[PBEsol] Hf3C2N (P-3m1, no. 164), dilute Os impurity: osmium heat of solution = 2.35 eV, Os dissolution enthalpy under solute-saturated conditions = 2.35 eV, V(cell with one Os solute) − V(pristine cell) = -5.5 Å3
[r²SCAN] Ti4AlC3 (P6_3/mmc, no. 194), dilute Os impurity: osmium heat of solution = 0.33 eV, Os dissolution enthalpy under solute-saturated conditions = 1.68 eV, V(cell with one Os solute) − V(pristine cell) = -5.8 Å3
[r²SCAN] AlB2-type TaB2 (P6/mmm, no. 191), dilute Os impurity: osmium heat of solution = 1.87 eV, Os dissolution enthalpy under solute-saturated conditions = 1.99 eV, V(cell with one Os solute) − V(pristine cell) = 1.7 Å3
[r²SCAN] Hf4N5 (I4/m, no. 87), dilute Os impurity: osmium heat of solution = 2.63 eV, Os dissolution enthalpy under solute-saturated conditions = 2.63 eV, V(cell with one Os solute) − V(pristine cell) = -3.6 Å3